ordered SrPt₃Sn₀.₅Si₀.₅ (C2/m, #12) by r²SCAN -> CIE L* 78, CIE 1976 a* coordinate 1, CIELAB b* 0.00, chroma C* 1
BaTlO₂Br (Cmcm, #63) by r²SCAN -> computed minimum vertical gap between the valence and conduction bands 2.94 eV, computed band gap with SOC 2.63 eV